Simulation summary

compound	symmetry	case	method	theoretical lowest direct band-gap energy E_dir [eV]
monoclinic calcium niobium oxide Ca2Nb2O7	C2/m	(001) in-plane biaxial strain of -1%	DFT-HSE06	5.786
BSe	Fmm2	-	DFT-r2SCAN	3.283
monoclinic Ga2SSeTe	Pm	-	r2SCAN+D3(BJ)	0.703
triclinic C26H34N4	P-1	P = 2 GPa	GAM	1.635